First-principles data

- an SnS-type monolayer of SnTe, at +2% strain along the zigzag axis with the other axis held, relaxed from a polar start: PBEsol (remark: not checked against measurements; it has no polar well) lattice constant along the armchair (AC) axis 4.473 Å, lattice parameter in the zigzag direction 4.563 Å, thickness measured from the bottom atomic plane to the top atomic plane 3.12 Å, armchair-axis polar displacement δ of the metal atoms 0.000 Å, armchair-direction 2D stress (positive in tension) 0.50 N/m, zigzag 2D stress σ_zig (positive = tensile) 0.92 N/m